Computed values

- Sr4AlNbO8 (P21/c, #14), titanium at the niobium position (Ti_Nb): r2SCAN with HSE06 band edges trap level Et − Ev (+1/-1) 1.10 eV, trap depth Ec − Et (+1/-1) 3.50 eV
- (110)-oriented ordered CuInSe0.5S1.5 surface (C2, #5), terminated by S over In, from the bulk band edges: HSE06 ionisation energy 5.89 eV